First-principles data

the dissociative (e,2e) reaction of gas-phase ZnO yielding Zn⁺ and atomic O was studied in r2SCAN-D4//ωB97X-D3(BJ) (remark: not checked against measurements; the neutral has a lower form), where its E_th (thermochemical, 0 K) equals 10.89 eV. The reaction MoO2Cl2 → MoCl* + O* + O* + Cl* (in which further bonds part too) on bare W(110) (1.13 nm² cell) was studied in RPBE//r2SCAN+rVV10 (remark: r2SCAN+rVV10 missed its lab check on barriers; a higher saddle may lie on the way; a lower path may exist; other bonds change too; the adsorbed molecule has a nearly broken bond), where its transition-state energy relative to the adsorbed state equals 0.34 eV. A Cl atom (in Cl3Hf; bonded to Hf, and to Y of the surface) of the adsorbed product of the step O-H* + HfCl4 → O-HfCl3* + HCl on hydroxylated bixbyite Y2O3(111), with 3.1 bridging OH per nm² (coverage 0.52 per nm²) was studied in HSE06 ΔSCF on r2SCAN+rVV10 geometries (remark: not checked against measurements; the product may have lower forms), where its Cl 2p3/2 core-level shift (CLS) from the line of Cl bound to Hf in gas-phase HfCl4 equals -3.33 eV. Within ωB97M-V//r2SCAN+rVV10, butyltrihydroxysilane adsorbed on a-SiO2 slab with 4.1 surface OH per nm² (lateral cell area: 1.45 nm²) (remark: not checked against measurements; one patch of a glass that a learned potential made; the slab has a lower form) is found to have a molecular adsorption energy (negative if bound) of -1.37 eV.